[PBE] BiRuSc2O6 (R3), on the lattice of BiRuFe2O6: average nearest-neighbor distance = 2.047 Å, mean distance between the Sc site and its first-shell neighbors = 2.061 Å
[r2SCAN] B2 TiRu (Pm-3m), at 6 GPa: density of electronic states g(E) within roughly 0.2 eV on either side of the Fermi level = 0.233 states/eV per atom, average Fermi velocity = 7.195 10⁵ m/s